Calculated properties

Compound  Space group  Functional  Remark  Isotropic aggregate VP [km/s]  Transverse sound velocity vt of the polycrystalline aggregate [km/s]  Debye temperature from elastic constants [K]
Ca4LaYN4  P2/m, #10  PBEsol  -  4.634  2.293  279.8
Mg2PtAuSb2  P-4m2, #115  PBEsol  -  4.080  2.163  259.2
LiZrPdAl  F-43m  PET-MAD-S 1.6+D3(BJ) (machine-learned potential)  -  5.689  3.165  419.6
PtSbSe  Pmn2_1, #31  PBEsol  -  3.973  1.808  216.2
ordered ZrCu2Si1.5Ge0.5  Amm2, #38  PBEsol  doubtful: it relaxed to a cell whose proportions differ from the given one's by over 8%  5.947  3.142  430.8
HfTaNi4Si4  Cmmm  HSE06  -  5.906  3.054  433.3
LiLuPtSn  F-43m, #216  MACE-MPA-0 (machine-learned potential)  -  4.063  2.157  272.7
La4Zr4BiPb3  I4mm, #107  PBEsol  -  3.260  1.484  162.8
ordered In0.4Al0.6As0.6Sb0.4  Imm2, #44  PBEsol  -  4.505  2.470  272.5
Rh2CuGe  Fm-3m, #225  PET-OMAD-S (machine-learned potential)  -  5.208  2.493  356.2
GaBN2  Cm, #8  r2SCAN  -  9.453  5.482  887.4
Ta2Ru6AlZn3  I4mm, #107  PBEsol  -  5.593  2.952  407.8